compound & space group & method & result \\
\hline
Pb3CdI2Cl6 & C2/m & r2SCAN+rVV10 & volume 33 Å³/atom \\
Mn(N₂H₅)Cl₃·2H₂O & P2₁/c & r2SCAN+U+rVV10 & nearest neighbours (H–O) 0.98 Å; nearest neighbours (N–H) 1.03 Å; nearest neighbours (H–Cl) 2.15 Å; nearest neighbours (Mn–O) 2.17 Å \\